Computed values

According to DFT-PBE, Cs₂NiAuF₆ (Fm3̄m, cubic) has a computed bandgap of 0.0 eV.
According to DFT-PBEsol, B₂Al₃P₂As₃ (Imm2, orthorhombic) has a B0 of 97 GPa.
At the DFT-PBEsol level, cubic perovskite PbHfO₃ shows a CBM effective mass of 0.26 m₀.
At the GW (G₀W₀@PBEsol) level, ordered Sc₀.₅In₀.₂₅Al₀.₂₅N (I4̄m2, tetragonal) ((100)-plane biaxial strain: +1.6%, cell clamped out of plane) shows a computed bandgap of 2.7 eV.
At the PET-OMat-S (machine-learned potential) level, Ga5AlN6 (R3) shows a B0 of 172 GPa.
At the DFT (r2SCAN) level, LiPd2Tl (I4/mmm) (remark: doubtful: it includes the strain energy of another functional's geometry) shows a formation enthalpy of -0.4 eV/atom.
According to SevenNet-0 (machine-learned potential), NiV2 (Fm-3m) has an average volume per atom of 14 Å³ per atom.
According to HSE06@PBE, SnSi₂O₆ (C222, orthorhombic) (at the lattice parameters of GeSi₂O₆) has a computed lowest direct bandgap of 5.134 eV.
At the PBE0@PBE level, ordered Al₀.₂₅In₀.₇₅Sb₀.₂₅P₀.₇₅ (R3m, rhombohedral) shows a computed bandgap of 1.6 eV.
At the PBE+D3 level, ordered Hg₀.₂₅Zn₀.₇₅S (Pm, monoclinic) shows an average volume per atom of 21 Å³ per atom.
At the RPBE level, L12 Pd₃Au shows a min. optical phonon freq. at Γ (imag. as negative) of 111.2 cm⁻¹.
According to DFT-PBEsol, Zr₄Al₃C₆ (P6₃/mmc, hexagonal) has a formation enthalpy of -0.7 eV/atom.
According to MACE-MPA-0 (machine-learned potential), ordered Zr₀.₅Ti₀.₅TaSi₂ (Pmm2, orthorhombic) (uniaxially strained by +0.75% along [010]) has an E_strain of 0.352 meV per atom and a σ_uniaxial (tensile > 0) of 0.966 GPa.
According to DFT (LDA), Mo3Ni (Pm-3m) has an average volume per atom of 14 Å³ per atom.
According to optB88-vdW, SrZrO₃ (Pm3̄m, cubic) (at the lattice parameters of BaZrO₃) has a computed lowest direct bandgap of 3.593 eV.
According to SevenNet-0 (machine-learned potential), ordered GaP₀.₅As₀.₂₅Sb₀.₂₅ (P4̄2m, tetragonal) has a formation enthalpy of -0.3 eV/atom.
According to DFT-PBEsol, Ni3Zn3GaSb (Amm2) has a longest Ga bond length in the first coordination shell of 2.898 Å.
At the DFT-PBE level, Na₂CuSbO₄ (P6̄m2, hexagonal) shows a mean density of states in a window of roughly ±0.2 eV centred on EF of 0.242 states/eV per atom.
According to r²SCAN+D3(BJ), SnPtSe₄ (P3m1, trigonal) has an average volume per atom of 24 Å³ per atom.
At the DFT-PBEsol level, WRuO4 (P-421m) shows an average volume per atom of 11 Å³ per atom.
At the DFT-PBEsol level, Zn₃S₂Se (I4̄m2, tetragonal) shows a ρ_calc of 4.650 g/cm³, a mean distance to the closest neighbouring atom of 2.344 Å, a cell length a of 3.853 Å, a cell parameter along the c axis of 16.32 Å and an average nearest-neighbor distance at the 4-coordinate Zn site of 2.359 Å.
According to DFT (LDA), an isolated sheet of AlBP₂ has a computed bandgap of 1.7 eV.
According to CHGNet 0.3.0 (machine-learned potential), Ag₂TiMoO₆ (P4/mmm, tetragonal) has a min. optical phonon freq. at Γ (imag. as negative) of -213.8 cm⁻¹.
According to DFT-PBEsol, sulvanite-type Cu₃TaS₄ (at the lattice parameters of Cu₃TaSe₄) has a mean distance to the closest neighbouring atom of 2.335 Å and an average nearest-neighbor distance at the 4-coordinate S site of 2.366 Å.
According to SevenNet-0 (machine-learned potential), Mn2CoNi (P2/m) (+2.4% biaxial strain in the (001) plane) has an average volume per atom of 11 Å³ per atom.
At the CHGNet 0.3.0 (machine-learned potential) level, WSiC₂ (P6₃mc, hexagonal) (uniaxially strained by -1.5% along [112̄0]) shows an average volume per atom of 11 Å³ per atom.
At the PET-OMAD-S (machine-learned potential) level, NbTiGe₂ (Cmmm, orthorhombic) (remark: without LO-TO splitting) shows a highest optical phonon frequency at Γ of 295 cm⁻¹.
At the DFT-PBE level, CuNiSeTe (Pmm2) (remark: doubtful: it includes the strain energy of another functional's geometry) shows a formation enthalpy of 0.0 eV/atom.
According to DFT-PBEsol, WMo₆C₇ (P6̄m2, hexagonal) (at p = 4 GPa) has an average volume per atom of 10 Å³ per atom.
According to DFT-PBEsol, ordered Sn₁.₅Ge₀.₅C (Imm2, orthorhombic) has a formation enthalpy of 0.7 eV/atom.
At the PET-MAD-S 1.6 (machine-learned potential) level, aurostibite (AuSb₂) shows a min. optical phonon freq. at Γ (imag. as negative) of 39.83 cm⁻¹.
At the MACE-MPA-0 (machine-learned potential) level, CoPtNi₂ (C2/m, monoclinic) shows a B0 of 217 GPa.